Simulation summary

Task: estimate the r2SCAN+rVV10 shifted to the HSE06 gap result for tetragonal NaLi₂TlI₄ (sodium lithium thallium iodide) in I4̄2m.
Answer: refractive index at 589 nm (across c) 1.90 and refractive index at 589 nm (along c) 1.93

Task: estimate the r2SCAN shifted to the HSE06 gap result for orthorhombic dicalcium germanate (Ca₂GeO₄) in Fddd.
Answer: refractive index at 589 nm (along a) 1.76, refractive index at 589 nm (along b) 1.77 and refractive index at 589 nm (along c) 1.75

Task: estimate the r2SCAN+rVV10 shifted to the HSE06 gap result for tetragonal C₁₇H₁₆N₂ in I4₁.
Answer: refractive index at 589 nm (across c) 1.70 and refractive index at 589 nm (along c) 1.91

Q: What does r2SCAN+rVV10 shifted to the HSE06 gap give for monoclinic C₁₃H₁₄F₃NO₃ in P2₁?
A: The refractive index at 589 nm (at 25° from a) is 1.60, the refractive index at 589 nm (along b) is 1.67 and the refractive index at 589 nm (at 38° from c) is 1.71.